| Crystal | Symmetry | Functional | Formation energy [eV/atom] |
|---|---|---|---|
| RhAgZn$_2$ | #123 | r²SCAN | -0.28 |
| Mn$_3$Ni$_4$Sb$_3$ | #119 | r²SCAN | -0.30 |